Calculated properties

1. N_Si + H near the SiO₂/Si(001) interface (model 2), d_int = 0.8 Å (in a-SiO₂, from interface #1): TASK (remark: one site in one model; shallow levels aren't counted; includes a wider rearrangement of the stack; its depth differs with its charge) charge state of lowest formation energy over the whole Si band gap 0.00 e